1. WS2, recoiling W atom, 2H polytype, bonded to 6 S, 150-atom cell at 0 K, at r2SCAN+rVV10's lattice, kicked along [-1 0.73 0.27 -0.02], 55° from pointing at a bonded neighbour, on a line that passes 0.8 Å from the W atom 3.1 Å ahead, one trajectory after a recoil of 51.4 eV: r²SCAN molecular dynamics kinetic energy of the primary knock-on atom at 9.08 fs 46.48 eV, kinetic energy of the primary knock-on atom at 12.33 fs 43.36 eV, kinetic energy of the primary knock-on atom at 19.21 fs 35.64 eV, kinetic energy of the primary knock-on atom at 29.59 fs 16.91 eV, kinetic energy of the primary knock-on atom at 43.06 fs 6.13 eV, kinetic energy of the primary knock-on atom at 64.42 fs 2.01 eV
2. WSe₂, lattice Se atom given an initial recoil energy, 2H polytype, bonded to 3 W, 150-atom cell at 0 K, at r2SCAN+rVV10's lattice, kicked about 3° off [000-1], 128° from pointing at a bonded neighbour, on a line that passes 0.2 Å from the W atom 4.9 Å ahead, one trajectory after a recoil of 46.9 eV: r²SCAN molecular dynamics kinetic energy of the primary knock-on atom at 696.85 fs 0.05 eV, kinetic energy of the primary knock-on atom at 1039.26 fs 0.04 eV, kinetic energy of the primary knock-on atom at 1562.83 fs 0.02 eV